| Crystal | Case | Functional | Remark | ΔE_rxn (separated reactants → adsorbed products) [eV] |
|---|---|---|---|---|
| bare ruthenium(0001) | reaction CoCp(CO)2 → Co(C5H5)(CO)* + CO* (CoCp(CO)2 = dicarbonyl(cyclopentadienyl)cobalt) at a full inhibitor layer of bis(dimethylamino)dimethylsilane (bound by SiMe2(NMe2)2 → SiC6H17N2* + ½ H2; 1.9 per nm²), less one molecule per cell,, 1.57 nm² cell | rev-vdW-DF2//r²SCAN+rVV10 | not checked against measurements | -3.43 |